{"formula": "LiCu2PSe4", "sg": "I-42m", "xc": "PET-MAD-S 1.6+D3(BJ) (machine-learned potential)", "c44 [GPa]": 31.44, "Poisson's ratio (Voigt–Reuss–Hill average)": 0.326, "longitudinal wave velocity of the polycrystalline aggregate [km s⁻¹]": 4.197, "polycrystalline shear wave velocity [km s⁻¹]": 2.131, "Debye temperature from elastic constants [K]": 258.4}
{"formula": "LiTiRuSb", "sg": "F-43m", "xc": "r²SCAN", "lattice parameter along the a axis [Å]": 6.242, "ρ_calc [g/cm^3]": 7.582, "average nearest-neighbor distance [Å]": 2.703}
{"formula": "Ta2Mo3", "sg": "R-3m", "case": "on the lattice of V2Mo3", "xc": "GGA-PBEsol", "near-Fermi-level density of states (DOS, window half-width ≈ 0.2 eV) [states/eV per atom]": 0.492}
{"formula": "Ti6Al2InN3", "sg": "C2/m", "xc": "SG4", "enthalpy of formation [eV per atom]": -1.2}